Calculated properties

crystal, symmetry, theory, result
BaCaNiGa, #160, r²SCAN+rVV10, quadrupole coupling size (Ca) 0.588 MHz; highest NQR line (Ca) 0.126 MHz; field gradient Vzz (Ni) 3.17 ×10²¹ V/m²; field gradient's asymmetry (Ni) 0.40; quadrupole coupling size (Ni) 12.4 MHz; highest NQR line (Ni) 6.37 MHz
Ti₂IrPdCu₂In₂, #115, r²SCAN, quadrupole coupling size (Ir) 6.54 MHz; highest NQR line (Ir) 3.27 MHz
MgIr₂Al₃, #65, r²SCAN, quadrupole coupling size (Ir) 376 MHz; highest NQR line (Ir) 190 MHz
MgIr₂Al₂, #127, r²SCAN, quadrupole coupling size (Ir) 503 MHz; highest NQR line (Ir) 267 MHz